Q: What does DFT (r2SCAN) give for Mg₁₄NbZn in Amm2, No. 38?
A: The partial DOS of Nb 4d states at E_F per eV and Nb atom is 1.16 and the partial DOS of Zn 3d states at E_F per eV and Zn atom is 0.006.

Q: What does DFT (r2SCAN) give for BaSrNi4Ge2 in P-6m2?
A: The partial DOS of Ba 5d states at E_F per eV and Ba atom is 0.54, the partial DOS of Sr 4d states at E_F per eV and Sr atom is 0.31, the partial DOS of Ni 3d states at E_F per eV and Ni atom is 0.67, the partial DOS of Ge 4s states at E_F per eV and Ge atom is 0.024 and the partial DOS of Ge 4p states at E_F per eV and Ge atom is 0.44.

Q: What does DFT (r2SCAN) give for BaNi₅Sb₂ in Immm, No. 71?
A: The partial DOS of Ba 5d states at E_F per eV and Ba atom is 0.39, the partial DOS of Ni 3d states at E_F per eV and Ni atom is 0.99, the partial DOS of Sb 5s states at E_F per eV and Sb atom is 0.042 and the partial DOS of Sb 5p states at E_F per eV and Sb atom is 0.51.

Task: estimate the DFT (r2SCAN) result for VPdAu₆ in P4/mmm, No. 123.
Answer: partial DOS of V 3d states at E_F per eV and V atom 1.99, partial DOS of Pd 4d states at E_F per eV and Pd atom 0.13 and partial DOS of Au 5d states at E_F per eV and Au atom 0.20

Task: estimate the DFT (r2SCAN) result for Y₂Rh₂Zn₃ in C2/m, No. 12.
Answer: partial DOS of Y 4d states at E_F per eV and Y atom 0.64, partial DOS of Rh 4d states at E_F per eV and Rh atom 0.35 and partial DOS of Zn 3d states at E_F per eV and Zn atom 0.011

Q: What does DFT (r2SCAN) give for La₂Rh₄Ga₃Sn in P-4m2, No. 115?
A: The partial DOS of Sn 5p states at E_F per eV and Sn atom is 0.67.

Task: estimate the r2SCAN+rVV10 result for La6AsSe3S2 in C2/m.
Answer: partial DOS of La 5d states at E_F per eV and La atom 0.73, partial DOS of La 4f states at E_F per eV and La atom 0.16, partial DOS of As 4s states at E_F per eV and As atom 0.002, partial DOS of As 4p states at E_F per eV and As atom 0.072, partial DOS of Se 4p states at E_F per eV and Se atom 0.067 and partial DOS of S 3p states at E_F per eV and S atom 0.048

Q: What does DFT (r2SCAN) give for Sr₅LaAg₆ in Immm, No. 71?
A: The partial DOS of Sr 4d states at E_F per eV and Sr atom is 0.88, the partial DOS of La 5d states at E_F per eV and La atom is 1.43, the partial DOS of La 4f states at E_F per eV and La atom is 0.17 and the partial DOS of Ag 4d states at E_F per eV and Ag atom is 0.042.

Task: estimate the DFT (r2SCAN) result for Mg₂NiSn₂ in C2/m, No. 12.
Answer: partial DOS of Ni 3d states at E_F per eV and Ni atom 0.46, partial DOS of Sn 5s states at E_F per eV and Sn atom 0.042 and partial DOS of Sn 5p states at E_F per eV and Sn atom 0.48

Task: estimate the DFT (r2SCAN) result for NaCl-type thulium phosphide.
Answer: partial DOS of Tm 5d states at E_F per eV and Tm atom 0.076 and partial DOS of P 3p states at E_F per eV and P atom 0.076

Task: estimate the DFT (r2SCAN) result for In₄GaBi in P4/mmm, No. 123.
Answer: partial DOS of In 5s states at E_F per eV and In atom 0.12, partial DOS of In 5p states at E_F per eV and In atom 0.29, partial DOS of Ga 4s states at E_F per eV and Ga atom 0.075, partial DOS of Ga 4p states at E_F per eV and Ga atom 0.34, partial DOS of Bi 6s states at E_F per eV and Bi atom 0.035 and partial DOS of Bi 6p states at E_F per eV and Bi atom 0.49

Task: estimate the DFT (r2SCAN) result for Tb3ReB7 in Cmcm.
Answer: partial DOS of Tb 5d states at E_F per eV and Tb atom 0.42, partial DOS of Re 5d states at E_F per eV and Re atom 1.04 and partial DOS of B 2p states at E_F per eV and B atom 0.14

Q: What does DFT (r2SCAN) give for LaGe₃ in R-3m, No. 166?
A: The partial DOS of La 5d states at E_F per eV and La atom is 0.36, the partial DOS of La 4f states at E_F per eV and La atom is 0.17, the partial DOS of Ge 4s states at E_F per eV and Ge atom is 0.051 and the partial DOS of Ge 4p states at E_F per eV and Ge atom is 0.32.

Q: What does DFT (r2SCAN) give for BaPt2 in P6/mmm?
A: The partial DOS of Ba 5d states at E_F per eV and Ba atom is 0.019 and the partial DOS of Pt 5d states at E_F per eV and Pt atom is 0.10.

Task: estimate the DFT (r2SCAN) result for ScMgZn₃ in Cmcm, No. 63.
Answer: partial DOS of Sc 3d states at E_F per eV and Sc atom 1.18 and partial DOS of Zn 3d states at E_F per eV and Zn atom 0.011

Q: What does DFT (r2SCAN) give for La₃Zn₃In₂ in Cmcm, No. 63?
A: The partial DOS of La 5d states at E_F per eV and La atom is 0.94, the partial DOS of La 4f states at E_F per eV and La atom is 0.11, the partial DOS of Zn 3d states at E_F per eV and Zn atom is 0.010, the partial DOS of In 5s states at E_F per eV and In atom is 0.017 and the partial DOS of In 5p states at E_F per eV and In atom is 0.45.

Task: estimate the DFT (r2SCAN) result for Ca₃Ni₄In₂ in C2/m, No. 12.
Answer: partial DOS of Ca 3d states at E_F per eV and Ca atom 0.29, partial DOS of Ni 3d states at E_F per eV and Ni atom 0.70, partial DOS of In 5s states at E_F per eV and In atom 0.057 and partial DOS of In 5p states at E_F per eV and In atom 0.75

Task: estimate the DFT (r2SCAN) result for Ba₃Ni₂Zn in Pnma, No. 62.
Answer: partial DOS of Ba 5d states at E_F per eV and Ba atom 0.59, partial DOS of Ni 3d states at E_F per eV and Ni atom 0.29 and partial DOS of Zn 3d states at E_F per eV and Zn atom 0.008

Task: estimate the DFT (r2SCAN) result for NiIr₄In₅ in P4/mmm, No. 123.
Answer: partial DOS of Ni 3d states at E_F per eV and Ni atom 0.49, partial DOS of Ir 5d states at E_F per eV and Ir atom 0.47, partial DOS of In 5s states at E_F per eV and In atom 0.025 and partial DOS of In 5p states at E_F per eV and In atom 0.16

Task: estimate the DFT (r2SCAN) result for Ta2W3Mo2 in C2/m.
Answer: partial DOS of Ta 5d states at E_F per eV and Ta atom 0.41, partial DOS of W 5d states at E_F per eV and W atom 0.31 and partial DOS of Mo 4d states at E_F per eV and Mo atom 0.32

Task: estimate the r2SCAN+rVV10 result for K₃Ce₂PaTe₆ in C2/m, No. 12.
Answer: partial DOS of Ce 5d states at E_F per eV and Ce atom 0.48, partial DOS of Ce 4f states at E_F per eV and Ce atom 1.65, partial DOS of Pa 6d states at E_F per eV and Pa atom 0.54, partial DOS of Pa 5f states at E_F per eV and Pa atom 2.34, partial DOS of Te 5s states at E_F per eV and Te atom 0.003 and partial DOS of Te 5p states at E_F per eV and Te atom 0.035

Task: estimate the DFT (r2SCAN) result for La₂NiRhZn₄ in Amm2, No. 38.
Answer: partial DOS of La 5d states at E_F per eV and La atom 0.71, partial DOS of La 4f states at E_F per eV and La atom 0.11, partial DOS of Ni 3d states at E_F per eV and Ni atom 0.34, partial DOS of Rh 4d states at E_F per eV and Rh atom 0.31 and partial DOS of Zn 3d states at E_F per eV and Zn atom 0.009

Task: estimate the DFT (r2SCAN) result for HfRhSn in P-62m.
Answer: partial DOS of Hf 5d states at E_F per eV and Hf atom 0.31, partial DOS of Rh 4d states at E_F per eV and Rh atom 0.21, partial DOS of Sn 5s states at E_F per eV and Sn atom 0.016 and partial DOS of Sn 5p states at E_F per eV and Sn atom 0.13

Task: estimate the r2SCAN+rVV10 result for La₃GdO in Pm-3m, No. 221.
Answer: partial DOS of La 5d states at E_F per eV and La atom 0.81, partial DOS of La 4f states at E_F per eV and La atom 0.093, partial DOS of Gd 5d states at E_F per eV and Gd atom 0.77, partial DOS of Gd 4f states at E_F per eV and Gd atom 0.023 and partial DOS of O 2p states at E_F per eV and O atom 0.029

Task: estimate the DFT (r2SCAN) result for YScPt₄In₂ in P-6m2, No. 187.
Answer: partial DOS of Y 4d states at E_F per eV and Y atom 0.59, partial DOS of Sc 3d states at E_F per eV and Sc atom 0.76, partial DOS of Pt 5d states at E_F per eV and Pt atom 0.23, partial DOS of In 5s states at E_F per eV and In atom 0.046 and partial DOS of In 5p states at E_F per eV and In atom 0.71

Q: What does DFT (r2SCAN) give for Y₂Ag₂GeSi in P-6m2, No. 187?
A: The partial DOS of Y 4d states at E_F per eV and Y atom is 0.46, the partial DOS of Ag 4d states at E_F per eV and Ag atom is 0.048, the partial DOS of Ge 4s states at E_F per eV and Ge atom is 0.007, the partial DOS of Ge 4p states at E_F per eV and Ge atom is 0.11 and the partial DOS of Si 3p states at E_F per eV and Si atom is 0.11.

Task: estimate the DFT (r2SCAN) result for MnNi₂Pd in P4/mmm, No. 123.
Answer: partial DOS of Mn 3d states at E_F per eV and Mn atom 0.20, partial DOS of Ni 3d states at E_F per eV and Ni atom 0.55 and partial DOS of Pd 4d states at E_F per eV and Pd atom 0.19

Task: estimate the DFT (r2SCAN) result for ScHfInGa in P4mm, No. 99.
Answer: partial DOS of Sc 3d states at E_F per eV and Sc atom 1.03, partial DOS of Hf 5d states at E_F per eV and Hf atom 1.03, partial DOS of In 5s states at E_F per eV and In atom 0.026, partial DOS of In 5p states at E_F per eV and In atom 0.25, partial DOS of Ga 4s states at E_F per eV and Ga atom 0.033 and partial DOS of Ga 4p states at E_F per eV and Ga atom 0.22

Task: estimate the DFT (r2SCAN) result for L12 Pt₃Al.
Answer: partial DOS of Pt 5d states at E_F per eV and Pt atom 0.76 and partial DOS of Al 3p states at E_F per eV and Al atom 0.14

Q: What does DFT (r2SCAN) give for Mg₃RhPd₂Ga₃ in P-62m, No. 189?
A: The partial DOS of Rh 4d states at E_F per eV and Rh atom is 0.69, the partial DOS of Pd 4d states at E_F per eV and Pd atom is 0.15, the partial DOS of Ga 4s states at E_F per eV and Ga atom is 0.075 and the partial DOS of Ga 4p states at E_F per eV and Ga atom is 0.45.

Task: estimate the DFT (r2SCAN) result for Ga₂Sn in P6₃/mmc, No. 194.
Answer: partial DOS of Ga 4s states at E_F per eV and Ga atom 0.11, partial DOS of Ga 4p states at E_F per eV and Ga atom 0.24, partial DOS of Sn 5s states at E_F per eV and Sn atom 0.070 and partial DOS of Sn 5p states at E_F per eV and Sn atom 0.40

Task: estimate the DFT (r2SCAN) result for TiRh₂Zn in P4/mmm, No. 123.
Answer: partial DOS of Ti 3d states at E_F per eV and Ti atom 0.19, partial DOS of Rh 4d states at E_F per eV and Rh atom 0.074 and partial DOS of Zn 3d states at E_F per eV and Zn atom 0.004